First-principles data

## In8As3Sb5 (C222), -0.8% uniaxial strain along [100]
PET-OMat-S (machine-learned potential) results
volume: 26.2 Å³/atom